Co-Cu-Al compound Co3CuAl4 [P4/mmm], Cd_Al (13-fold site), 1 in 16 by r²SCAN => unit-cell edge length a 2.829 Å, lattice parameter c 11.84 Å, average distance from the dopant site to its 13 nearest neighbors 2.721 Å, relative change in volume per atom 1.750 %
Fe-Co-Pt-Ni compound Fe6CoPt2Ni [P4mm] by r²SCAN => unit-cell edge length a 2.763 Å, lattice parameter c 16.38 Å, ρ 11.19 g/cm³, average nearest-neighbour interatomic distance 2.525 Å, shortest interatomic distance 2.439 Å
yttrium scandium indium nitride (YSc6InN8) [C2/m] by r²SCAN => unit-cell edge length a 10.23 Å, length of lattice vector b 4.589 Å, lattice parameter c 9.116 Å
chromium nickel phosphide (CrNi5P) [P4/mmm] by r²SCAN => unit-cell edge length a 3.571 Å, lattice parameter c 6.213 Å
Mg-W-Pt compound MgWPt2 [P4/mmm], Ag_Mg, 1 in 8 by r²SCAN => unit-cell edge length a 2.803 Å, lattice parameter c 7.891 Å, average distance from the dopant site to its 12 nearest neighbors 2.824 Å, relative change in volume per atom 0.275 %
layered LiRhO2 by HSE06 => unit-cell edge length a 3.021 Å, lattice parameter c 14.15 Å; vs experiment: a = 3.02, c = 14.3 Å (CsCl2I type)
hafnium manganese boride (Hf2MnB2) [P4/mbm] by r²SCAN => unit-cell edge length a 6.070 Å, lattice parameter c 3.337 Å
L12 AuCu3 [Pm-3m], Mg substituting for Cu, 16.7% Mg by r²SCAN => unit-cell edge length a 3.794 Å, average distance from the dopant site to its 12 nearest neighbors 2.683 Å, relative change in volume per atom 4.951 %
ordered Cd0.5Hg0.5S0.25Te0.75 [Pmm2], As_Te (site 1 of 3), 1 in 12 by r²SCAN => unit-cell edge length a 4.513 Å, length of lattice vector b 4.479 Å, lattice parameter c 12.75 Å, average distance from the dopant site to its 4 nearest neighbors 2.584 Å, relative change in volume per atom -1.613 %
Hf3Rh2NiGa2Al [Cm] by r²SCAN => unit-cell edge length a 7.162 Å, length of lattice vector b 12.50 Å, lattice parameter c 3.249 Å
Ti6CoCu5 [C2/m] by PBEsol => unit-cell edge length a 8.553 Å, length of lattice vector b 6.121 Å, lattice parameter c 6.654 Å, ρ 6.690 g/cm³, average nearest-neighbour interatomic distance 2.552 Å, conventional-cell β 108.9 degrees
strontium scandium antimonide (SrScSb) [P4/nmm] by PBEsol => unit-cell edge length a 4.522 Å, lattice parameter c 8.544 Å
L12 Fe3Pt [Pm-3m], Zn_Pt, 1 in 8 by r²SCAN => unit-cell edge length a 3.732 Å, average distance from the dopant site to its 12 nearest neighbors 2.607 Å, relative change in volume per atom -0.881 %
Sr-Zn compound SrZn5 [P6/mmm], Cu_Zn (6-fold site), 1 in 30 by r²SCAN => unit-cell edge length a 5.485 Å, lattice parameter c 4.175 Å, average distance from the dopant site to its 6 nearest neighbors 2.580 Å, relative change in volume per atom -0.380 %
CsAuTe2Se [C2/c], Hg_Au, 1 in 6 by r²SCAN => unit-cell edge length a 7.056 Å, length of lattice vector b 13.32 Å, lattice parameter c 8.459 Å, average distance from the dopant site to its 2 nearest neighbors 2.687 Å, relative change in volume per atom 3.054 %
elpasolite Rb2NaNiF6, Co_Ni, 1 in 4 by r²SCAN => unit-cell edge length a 8.383 Å, average distance from the dopant site to its 6 nearest neighbors 1.896 Å, relative change in volume per atom 0.519 %
Sc-Zr-Rh compound ScZrRh2 [Fm-3m] by r²SCAN => unit-cell edge length a 6.498 Å, ρ 8.278 g/cm³, average nearest-neighbour interatomic distance 2.814 Å, shortest interatomic distance 2.814 Å
ruthenium zinc gallium germanide (Ru4Zn2GaGe) [P4/mmm] by r²SCAN => unit-cell edge length a 4.229 Å, lattice parameter c 5.985 Å
CaGe2, (11-20) film, about 10 Å thick by PBEsol => unit-cell edge length a 5.689 Å, length of lattice vector b 6.850 Å, average nearest-neighbour interatomic distance 2.652 Å, distance between the outermost atomic planes 7.940 Å
LaYGeSe [R3m], Sb_Ge, 1 in 7 by r²SCAN => unit-cell edge length a 4.288 Å, lattice parameter c 21.00 Å, average distance from the dopant site to its 6 nearest neighbors 3.091 Å, relative change in volume per atom 1.009 %
Sc2Se3 [P21/m] by HSE06 => unit-cell edge length a 6.739 Å, length of lattice vector b 3.861 Å, lattice parameter c 9.755 Å, ρ 4.380 g/cm³, average nearest-neighbour interatomic distance 2.643 Å, conventional-cell β 102.5 degrees; vs experiment: Sc2Se3 (Sc2S3 type, orthorhombic, Fddd): density = 4.55 g/cm³ (298 K)
Zr-Cu-Sn compound ZrCuSn [P63mc] by r²SCAN => unit-cell edge length a 4.449 Å, lattice parameter c 6.571 Å, ρ 8.064 g/cm³, average nearest-neighbour interatomic distance 2.689 Å, shortest interatomic distance 2.609 Å
A15 Mo3Pt, Au_Pt, 1 in 8 by r²SCAN => unit-cell edge length a 4.990 Å, average distance from the dopant site to its 12 nearest neighbors 2.805 Å, relative change in volume per atom 0.306 %
Ga5AlAs2Sb4 [Pmm2], Bi_Sb (site 4 of 4), 1 in 8 by r²SCAN => unit-cell edge length a 4.252 Å, length of lattice vector b 4.253 Å, lattice parameter c 17.95 Å, average distance from the dopant site to its 4 nearest neighbors 2.698 Å, relative change in volume per atom 0.797 %